atomic Co adsorbed on Co/Si-terminated CoSi(100) precovered with 12.8 Si per nm², periodic surface cell of 1.17 square nanometres | rev-vdW-DF2 (remark: the surface itself rearranges) | shortest bond from adsorbate Co to surface Si: 2.18 Å | shortest bond from adsorbate Co to surface Co: 2.63 Å